{"compound": "MgTlAsCl6", "space_group": "P312", "method": "LDA", "remark": "without LO-TO splitting", "highest optical phonon frequency at Γ [1/cm]": 323}
{"compound": "WRh4", "space_group": "I4/m", "method": "PBEsol", "remark": "without LO-TO splitting", "highest optical phonon frequency at Γ [1/cm]": 228}
{"compound": "monoclinic Cu2CdSiS2Te2", "space_group": "C2", "method": "r²SCAN+D3(BJ)-ATM", "remark": "without LO-TO splitting", "highest optical phonon frequency at Γ [1/cm]": 472}
{"compound": "CdI2-type titanium ditelluride", "system": "+4.5% shear strain between [1-100] and [11-20]", "method": "rVV10", "remark": "without LO-TO splitting", "highest optical phonon frequency at Γ [1/cm]": 251}